Computed values

r²SCAN predicts that the (1 1 1) surface of beryllium zirconium oxide (Be₃Zr₂O₇) (P4̄2₁m) has a surface energy of 1.39 J m⁻².
r²SCAN+U+rVV10 predicts that cadmium manganese tungsten oxide (CdMn₂WO₆) (R3) has a heat of formation of -1.99 eV atom⁻¹.
HSE gives KCaAsO₄·8H₂O (Amm2) a calculated Eg (direct) of 6.55 eV.
r²SCAN+rVV10 predicts that Gd2PdAuSe5 (C2/m) has a heat of formation of -1.17 eV atom⁻¹.
the learned potential PET-MAD, at its own relaxed structure and not DFT's predicts that AlRhZrO5 (Pca21) has a volume V after geometry optimisation with a machine-learned force field of 11.00 Å³ per atom, a MLIP formation energy (MLIP-relaxed structures) of -2.631 eV atom⁻¹ and an energy relative to competing phases from a machine-learning potential at its own optimized geometries of 94 meV atom⁻¹.
r²SCAN+U+rVV10 gives Fe7Sb10O18Br8 (P-1) a K0 of 32 GPa.
r²SCAN predicts that V3W5Cu2 (P4mm) has a heat of formation of 0.09 eV atom⁻¹.
r²SCAN+rVV10 gives CsBi2VO6 (P-1) a heat of formation of -1.95 eV atom⁻¹.